According to EAM (force field), the (010) surface of W3Mo2 (Fmmm) (4.5 Å film) has a specific surface energy of 2.40 J m⁻².
At the PET-OMAD-S (machine-learned potential) level, the Zn2ZrGe2 (110) surface (Cmcm, no. 63) (11.2 Å film) shows a specific surface energy of 1.48 J m⁻².
At the r²SCAN level, the Ni2InGa2 (10-10) surface (P-3m1, no. 164) (11.0 Å film) shows a specific surface energy of 1.56 J m⁻².
At the mBEEF level, the (001) surface of Ti2Cr2C3 (C2/m) (14.4 Å film) (remark: doubtful: it includes the strain energy of another functional's geometry) shows a specific surface energy of 1.69 J m⁻².
At the r2SCAN+rVV10 level, the L12 TiCo3 (311) surface (5.3 Å film) (remark: doubtful: it includes the strain energy of another functional's geometry) shows a specific surface energy of 2.91 J m⁻².
According to GGA-PBEsol, the TiNb2N3 (11-20) surface (P-6m2, no. 187) (7.3 Å film) has a specific surface energy of 3.00 J m⁻².
According to vdW-DF3-opt2, the Zr2TiNbN4 (110) surface (P4mm, no. 99) (6.7 Å film) (remark: doubtful: it includes the strain energy of another functional's geometry) has a specific surface energy of 1.65 J m⁻².
According to HSE, the ScAu4 (001) surface (I4/m, no. 87) (6.0 Å film) (remark: doubtful: it includes the strain energy of another functional's geometry) has a specific surface energy of 1.38 J m⁻².
At the HSE12s level, the MgCuAs (11-20) surface (P3m1, no. 156) (6.2 Å film) (remark: doubtful: it includes the strain energy of another functional's geometry) shows a specific surface energy of 0.64 J m⁻².
At the vdW-DF2 level, the (010) surface of PbSnSSe (Cm) (6.3 Å film) (remark: doubtful: it includes the strain energy of another functional's geometry) shows a specific surface energy of 0.44 J m⁻².
At the PET-MAD-S 1.6 (machine-learned potential) level, the RuPdGa2 (110) surface (P4/mmm, no. 123) (4.3 Å film) shows a specific surface energy of 1.58 J m⁻².
According to HSE, the (010) surface of HfGeSi2O8 (Cmm2) (9.5 Å film) has a specific surface energy of 1.13 J m⁻².
According to GGA-PBEsol, the Sr2CeO4 (010) surface (Pbam, no. 55) (5.1 Å film) has a specific surface energy of 0.91 J m⁻².
According to GGA-PBEsol, the (110) surface of Mg3Gd2Ni2 (Cmmm) (11.4 Å film) has a specific surface energy of 1.14 J m⁻².
At the mBEEF level, the (100) surface of K2CdSnS4 (C2) (7.1 Å film) (remark: doubtful: it includes the strain energy of another functional's geometry) shows a specific surface energy of 0.27 J m⁻².
At the GGA-PBEsol level, the TiSe2 (001) surface (Fd-3m, no. 227) (7.5 Å film) shows a specific surface energy of 0.47 J m⁻².